compound & symmetry & system & method & remark & result \\
\hline
aqueous cleavage of the Si-N bond of Si(NH2)3-NHSiH3 (a cluster model of silicon nitride) by acetic acid & - & 3 extra explicit H2O, [etchant] = 1 M, associative alternative to the lowest pathway found & ωB97M-V/C-PCM//B3LYP-D4 & this method missed its lab check; ωB97M-V's Si-N barriers are far below those from measured etch rates & Gibbs energy barrier at 25 °C (largest rise from the reactants or any minimum reached first) 104.5 kJ/mol \\
AlAu & P2$_{1}$/m & Au-rich by 0.2 at.%, β = 92° & r2SCAN + dilute-defect thermodynamics & this method missed its lab check on diffusion in compounds; a lower path may exist & effective activation energy at 300 °C of diffusion by the Au vacancy, formation plus migration (across (001)) 2.64 eV; effective activation energy at 300 °C of diffusion by the Al antisite-vacancy pair, formation plus migration (across (001)) 4.46 eV; effective activation energy at 300 °C of diffusion by the Au antisite-vacancy pair, formation plus migration (across (001)) 1.15 eV; effective activation energy at 300 °C of diffusion by the divacancy, formation plus migration (across (001)) 2.24 eV; effective activation energy at 300 °C of diffusion by the Al interstitial, formation plus migration (across (001)) 3.27 eV \\
wurtzite GaN with Zn on 25% of the cation sites and Nb on 12.5% of the cation sites & - & stress-free, one quasi-random Ga30Zn12Nb6N48 cell, lowest unconstrained path found for polarization reversal in 48 formula units & GGA-PBEsol & not checked against measurements & switching barrier 80.8 meV per formula unit \\
reaction cyclo[CH2CH2CH2CH2CH]* → cyclo[CH2CH2CH2CHCH]* + H* on Si-terminated hexagonal MoSi2(10-11) & - & - & harmonic transition-state theory on RPBE//rev-vdW-DF2 & - & log10 of the forward rate constant in s⁻¹ (200 °C) -3.1; log10 of the forward rate constant in s⁻¹ (300 °C) -0.4; log10 of the forward rate constant in s⁻¹ (400 °C) 1.5; log10 of the backward rate constant in s⁻¹ (300 °C, per site at unit coverages) -1.6 \\